Computed values

| Compound | Space group | Case | measured | Theory | Remark | Result |
|---|---|---|---|---|---|---|
| LaCoC (lanthanum cobalt carbide) | P4_2/mmc, no. 131 | neutral interstitial C, 24-atom supercell | - | DFT (PBEsol) | - | density of electronic states g(E) within roughly 0.4 eV on either side of the Fermi level 0.623 states/eV per atom |
| Nb-Mo-Co compound Nb2MoCo | Fm-3m, no. 225 | (110) surface plane, film thickness 8.8 Å | - | DFT-LDA | doubtful: it includes the strain energy of another functional's geometry | surface formation energy 2.77 J/m² |
| YNi4Si (yttrium nickel silicide) | Cmmm, no. 65 | - | - | DFT (PBEsol) | - | volume per atom 13.1 Å³ per atom |
| Ta-Pt-Al compound TaPtAl | F-43m, no. 216 | - | - | DFT (PBEsol) | - | hole effective mass mh* harmonically averaged over directions 0.203 mₑ; arithmetic mean of the Voigt and Reuss shear moduli 83.89 GPa; aggregate Young's modulus Y (VRH) 219.2 GPa; elastic tensor component C11 274.1 GPa; elastic tensor component C12 146.2 GPa |
| W-Ru-Al compound WRu3Al2 | - | thin (110)-oriented layer, parent-cubic {110} orientation, thickness of about 8 Å, with replacement of the outermost aluminum by copper | - | HISS | - | work function 4.87 eV |
| La-Rh-In compound La3Rh2In3 | P31m, no. 157 | Hg atom occupying an In lattice site, 1-in-9 replacement | - | rev-vdW-DF2 | doubtful: it includes the strain energy of another functional's geometry | energy of substitution -0.02 eV |
| Sc6GeSe2S3 | C2/m, no. 12 | Hf atom occupying a Sc lattice site (site 2 of 2), 1-in-18 replacement | - | hybrid DFT (HSE06) | - | density of electronic states g(E) within roughly 0.4 eV on either side of the Fermi level 0.347 states/eV per atom |
| Ga6P5As | P31m, no. 157 | N atom occupying a P lattice site (site 1 of 2), 1-in-15 replacement | - | r2SCAN+D3(BJ) | - | calculated width of the largest electronic gap close to EF 0.990 eV; calculated energy of the lowest unoccupied state relative to the highest occupied state 0.990 eV |
| TaMoN (tantalum molybdenum nitride) | P4/nmm, no. 129 | Sb atom occupying a Ta lattice site, 1-in-8 replacement | - | AM05 | - | density of electronic states g(E) within roughly 0.4 eV on either side of the Fermi level 0.295 states/eV per atom |
| ZrSnTe4 (zirconium tin telluride) | Imma, no. 74 | - | - | DFT (r2SCAN) | - | density of electronic states g(E) within roughly 0.4 eV on either side of the Fermi level 0.454 states/eV per atom |
| L12 NbRh3 (111) surface | - | film thickness 11.1 Å | - | hybrid DFT (HSE06) | doubtful: it includes the strain energy of another functional's geometry | surface formation energy 2.65 J/m² |
| rock-salt InAs | Fm-3m | (110) surface, 12.0 Å film | InAs (F-43m): work function 4.9 eV (single crystal, (110) face, cleaved facet) | r2SCAN+SOC | - | work function 4.80 eV |
| RbTlI2 (rubidium thallium iodide) | R3m, no. 160 | - | - | r2SCAN+SOC | doubtful: it includes the strain energy of another functional's geometry | formation energy from the elements -1.29 eV atom⁻¹ |
| Ti-Ag-Au-Ga compound Ti2AgAu3Ga2 | P4mm, no. 99 | - | - | DFT (r2SCAN) | - | density of electronic states g(E) within roughly 0.4 eV on either side of the Fermi level 0.511 states/eV per atom; near-EF spin polarization 14.39 %; largest single-site spin moment (m_max) 0.923 μB; formation energy referenced to the P4/mmm phases of TiAu2Ga and TiAg2Ga -9.311 meV atom⁻¹ |
| Ag2HgGeTe4 | I-4, no. 82 | - | - | AM05 | - | calculated energy of the lowest unoccupied state relative to the highest occupied state 0.018 eV |
| Ba-Mg-Ag-Zn compound BaMg2AgZn | I4mm, no. 107 | Cd atom occupying an Ag lattice site, 1-in-9 replacement | - | MACE-MPA-0 (machine-learned potential) | - | energy of substitution 0.08 eV |
| CaTi2O4 (calcium titanium oxide) | Cmcm, no. 63 | Ta atom occupying a Ti lattice site, 1-in-12 replacement | - | r2SCAN+SOC | doubtful: it includes the strain energy of another functional's geometry | energy of substitution 2.25 eV |
| HfVO4 (hafnium vanadium oxide) | P2_1/c, no. 14 | (010) surface plane, film thickness 7.7 Å | - | hybrid DFT (HSE06) | - | EA 5.11 eV |
| HP2-silicon(IV) sulfide | P2_1/c, no. 14 | Cr atom occupying a Si lattice site (site 2 of 3), 1-in-12 replacement | - | DD-r2SCANH | - | calculated width of the largest electronic gap close to EF 2.354 eV; calculated energy of the lowest unoccupied state relative to the highest occupied state 2.354 eV; net magnetic moment of the simulation cell (spin only) 2 μB; largest single-site spin moment (m_max) 2.299 μB |
| Nb-Pt-Pd compound NbPt2Pd6 | C2/m, no. 12 | - | - | PET-OMat-S (machine-learned potential) | - | formation energy from the elements -0.32 eV atom⁻¹ |
| RbAuS2O8 | P-1, no. 2 | neutral Cu at an interstitial site, 36-site supercell, all Δμ = 0 relative to the elemental phases | - | DFT-LDA | doubtful: it includes the strain energy of another functional's geometry | defect formation enthalpy ΔHf 0.56 eV |
| Sr-Pt-Zn compound SrPt2Zn4 | P4_2/mnm, no. 136 | (100) surface plane, film thickness 11.5 Å | - | hybrid DFT (HSE06) | - | calculated energy band gap 0.00 eV |
| Sc3MgO (scandium magnesium oxide) | Pm-3m, no. 221 | - | - | hybrid DFT (HSE06) | - | calculated energy band gap 0.00 eV |
| Sc-In-Al compound ScInAl | P-6m2, no. 187 | (11-20) surface plane, film thickness 13.9 Å | - | r2SCAN+D3(BJ) | - | work function 4.28 eV |
| In3SbSe2 | I4/mmm, no. 139 | neutral In on the Sb site, 30-atom supercell | - | DFT (r2SCAN) | - | average outward breathing displacement of the defect's nearest neighbours -0.019 angstrom; maximum displacement of a host atom from its unrelaxed position 0.047 angstrom |
| Ca-Hf-Zn compound CaHf4Zn5 | P4/mmm, no. 123 | (110) surface plane, film thickness 4.7 Å | - | hybrid DFT (HSE06) | - | work function 3.81 eV |
| Ir-Rh-Zn-Ga compound IrRhZnGa | F-43m, no. 216 | (110) surface plane, film thickness 8.5 Å | - | rev-vdW-DF2 | doubtful: it includes the strain energy of another functional's geometry | surface formation energy 1.96 J/m² |
| KNaAsH | P3m1, no. 156 | - | - | DFT (PBEsol) | - | cell parameter a 5.079 angstrom; unit cell dimension c 4.286 angstrom; ρ 2.394 g/cm³; nearest-neighbor distance averaged over all atoms 2.267 angstrom; average As nearest-neighbor distance 1.570 angstrom |
| Hf2PSe | R3m, no. 160 | - | - | DFT (PBEsol) | - | volume per atom 18.3 Å³ per atom |
| Ga4AlP3Sb2 | Cm | - | - | hybrid DFT (HSE06) | - | volume per atom 23.5 Å³ per atom |
| NiAs-type aluminium arsenide | - | Si atom occupying an Al lattice site, 1-in-18 replacement | - | BEEF-vdW | doubtful: it includes the strain energy of another functional's geometry | energy of substitution 1.09 eV |
| CaRhSi (calcium rhodium silicide) | P4/nmm, no. 129 | (100) surface plane, film thickness 14.3 Å | - | HISS | - | density of electronic states g(E) within roughly 0.2 eV on either side of the Fermi level 0.373 states/eV per atom |